First-principles data

formula; symmetry; system; functional; remark; result
RbAuC2; P4/mmm; Ba substituting for Rb, 1 in 8; DFT (LDA); doubtful: it includes the strain energy of another functional's geometry; substitution energy -1.2 eV
Ca2MgPd3Sb4; P-4m2, No. 115; Sc substituting for Ca (Sc_{Ca}), 1 in every 8 substituted; PET-OMat-S (machine-learned potential); -; substitution energy 1.0 eV
calcium iodide; R-3m, No. 166; nanosheet, layer count 1; HLE17; -; ionization energy 8.3 eV
GaAl2P2Sb; Cm, No. 8; (010) facet, t_film = 8.0 Å; r2SCAN-L; -; ionization energy 5.4 eV
K2NiO2; -; (110)-oriented film, thickness: approx. 11 Å; DFT (r2SCAN); -; net magnetic moment 0.4 μB/atom
HfNi2Si2; I4/mmm, No. 139; La substituting for Hf (La_{Hf}), 1 in every 5 substituted; DFT (r2SCAN); -; density of states within about 0.4 eV of the Fermi level 0.553 states/eV per atom
W5Mo4; C2/m; (100) surface, 4.7 Å film; hybrid DFT (HSE06); -; work function 4.2 eV
BPSe4; I-4, No. 82; neutral interstitial H (H_{i}), 30-atom supercell, elemental reference states; DFT (r2SCAN); -; formation energy 1.0 eV
La2Pt6Zn; -; (0001)-oriented film, around 12 Å in thickness, indices relative to the ordered structure's axes; DFT (r2SCAN); doubtful; work function 4.8 eV
Al4TeSeS2; Cm, No. 8; -; rev-vdW-DF2; -; volume 25 Å³/atom
RuCu2Al3; P4/mmm, No. 123; (101) facet, t_film = 14.2 Å; BEEF-vdW; doubtful: it includes the strain energy of another functional's geometry; surface energy 1.9 J/m2
Y2LuScO6; P-6m2, No. 187; Cl substituting for O (Cl_{O}) (next to 3 Lu), 1 in every 18 substituted; GAM; doubtful; "net spin moment of the cell 0.387 μB; largest spin moment on one atom 0.065 μB"